First-principles data

[r²SCAN] orthorhombic Mn₅Cr [Cmmm] (remark: doubtful: a missing or small moment may come from starting with too little spin, or none): enthalpy of formation = 0.5 eV per atom
[PBEsol+D3(BJ)] monoclinic C₁₀H₄Bi₂S₂ [P2₁/c]: mean density of states in a window of roughly ±0.4 eV centred on E_F = 0.096 states/eV per atom
[MACE-MPA-0 (machine-learned potential)] monoclinic ZrV₂Se₄ [Cm] (remark: without LO-TO splitting): highest Γ-point phonon frequency = 238 cm-1
[r2SCAN+D3(BJ)] monoclinic TaPt₂Se₃Te₃ [Cm], at 2 gigapascals: lattice parameter a = 18.93 angstrom, unit-cell edge length b = 3.748 angstrom, lattice constant c = 5.957 angstrom, D_calc = 9.359 g/cm³, mean NN distance = 2.563 angstrom, shortest Ta–neighbor distance in the first coordination shell = 2.453 angstrom